Eu₃InO in Pm3̄m by r2SCAN → min. optical phonon freq. at Γ (imag. as negative) 66.01 cm⁻¹
LiGaSSe in I2₁2₁2₁, biaxial ε∥ = -1%, (010) plane by PBEsol (remark: without LO-TO splitting) → highest phonon wavenumber at q = 0 (without LO–TO splitting) 381 cm⁻¹